compound & space group & case & functional & result \\
\hline
La2Ag4PbGa & R-3m & - & LDA & D(E) averaged from about 0.2 eV below to about 0.2 eV above EF 0.301 states/eV per atom \\
BiTaSe4 & Cm, #8 & lattice parameters set to BiVSe4 values & SCAN & D(E) averaged from about 0.2 eV below to about 0.2 eV above EF 0.254 states/eV per atom \\
HfSnS2Te2 & - & 2D sheet, uniaxially strained in-plane by +3%, normal to a shortest lattice vector & r²SCAN & D(E) averaged from about 0.2 eV below to about 0.2 eV above EF 0.235 states/eV per atom \\
L12 Fe3Pd & - & - & GGA-PBEsol & D(E) averaged from about 0.2 eV below to about 0.2 eV above EF 1.133 states/eV per atom; mean Fermi velocity ⟨vF⟩ 2.805 10⁵ m/s; spin polarization around the Fermi energy -74.03 %; maximum site-projected spin moment 2.763 μB \\
SbAlNP & P3m1, #156 & - & LDA & D(E) averaged from about 0.2 eV below to about 0.2 eV above EF 0.277 states/eV per atom \\
ZrMoN2 & P-3m1, #164 & biaxially strained by +3% in the (11-20) plane & LDA & D(E) averaged from about 0.2 eV below to about 0.2 eV above EF 0.294 states/eV per atom; total energy per atom referenced to zero strain 38.16 meV per atom; average in-plane stress (σxx + σyy)/2 (tensile > 0) 18.74 GPa \\
GeSc2Se2Te2 & R-3m, #166 & - & GGA-PBEsol & D(E) averaged from about 0.2 eV below to about 0.2 eV above EF 0.824 states/eV per atom \\
PbGe & F-43m & - & rSCAN & D(E) averaged from about 0.2 eV below to about 0.2 eV above EF 0.147 states/eV per atom \\
TiNbMo2 & C2/m, #12 & shear strain of +3% between the [001] and [010] directions & r²SCAN & D(E) averaged from about 0.2 eV below to about 0.2 eV above EF 1.046 states/eV per atom; mean Fermi velocity ⟨vF⟩ 4.711 10⁵ m/s; total energy per atom referenced to zero strain 3.129 meV per atom; tangential stress 2.061 GPa \\
TaRu & P4/mmm, #123 & - & GGA-PBE & D(E) averaged from about 0.2 eV below to about 0.2 eV above EF 0.974 states/eV per atom; mean Fermi velocity ⟨vF⟩ 5.001 10⁵ m/s \\
AgIn & R-3m & +1% biaxial strain in the (0001) plane & GGA-PBEsol & D(E) averaged from about 0.2 eV below to about 0.2 eV above EF 0.345 states/eV per atom; mean Fermi velocity ⟨vF⟩ 11.98 10⁵ m/s; average in-plane stress (σxx + σyy)/2 (tensile > 0) 1.051 GPa \\
CuSe & P4/nmm, #129 & biaxially strained by +2.4% in the (001) plane & PBE+D3 & D(E) averaged from about 0.2 eV below to about 0.2 eV above EF 0.765 states/eV per atom; total energy per atom referenced to zero strain 5.510 meV per atom; average in-plane stress (σxx + σyy)/2 (tensile > 0) 1.715 GPa \\